Compound, System, Method, Remark, Result
gas-phase reaction Al(CH3CH(CH2)CH3)2(MeCp) → Al(CH3CH(CH2)CH3)(CH3CHCH2)(MeCp) + CH3, -, r2SCAN+rVV10//PBE0-D3(BJ), not checked against measurements, Δ_rH(298 K) 295.1 kJ mol⁻¹
the gas-phase reaction Si(nPr)(OMe)3 + NH3 → Si(NH2)(OMe)3 + C3H8, -, PBE0-D3(BJ), -, ΔH_rxn at 298 K -62.4 kJ mol⁻¹; reaction entropy at 298 K and 1 bar 19 J/(mol K)
protolytic elimination of HCl from ZrCl₄ + CH₃OH to form Zr(CH₃O)Cl₃ in the gas phase, -, CCSD(T)//ωB97X-D3(BJ), the same calculation in ωB97M-V missed its lab check on transition metals' reaction enthalpies, Δ_rH(298 K) -10.7 kJ mol⁻¹
the gas-phase reaction CH3CHCH2 → CH2CH + CH3, -, CCSD(T)//PBE0-D3(BJ), not checked against measurements, Δ_rH(298 K) 419.6 kJ mol⁻¹
the gas-phase reaction Rh(hfac)(cod) + H2 → RhH(cod) + Hhfac, "cod: 1,5-cyclooctadiene, hfac: hexafluoroacetylacetonato", PBE0-D3(BJ), not checked against measurements, ΔH_rxn at 298 K 192.2 kJ mol⁻¹; reaction entropy at 298 K and 1 bar 89 J/(mol K)
protolytic elimination of H₂ from SiHCl₃ + HCOOH to form SiCl₃OCHO in the gas phase, -, PW6B95-D3(BJ)//ωB97X-D3(BJ), -, Δ_rH(298 K) -71.5 kJ mol⁻¹
the gas-phase reaction Zn(N(CH3)2)(C2H5) → Zn(N(CH3)2) + C2H5, -, RPBE//PBE0-D3(BJ), not checked against measurements, Δ_rH(298 K) 242.7 kJ mol⁻¹
gas-phase reaction cyclo[C(CH2CH3)(SiI3)CHCHCHCH] → cyclo[C(CHCH3)CHCHCHCH] + SiHI3, -, r2SCAN-D4//PBE0-D3(BJ), not checked against measurements, Δ_rH(298 K) 112.4 kJ mol⁻¹